DFT results

With HSE06, we obtain for Pb on Mg's site in MgO [Fm-3m] (charge +1, spin 1/2, about Oh symmetry) a total net spin on magnesium atoms of 0.02 electrons, a total net spin on oxygen atoms of 0.68 electrons and a total net spin on lead atoms of 0.29 electrons.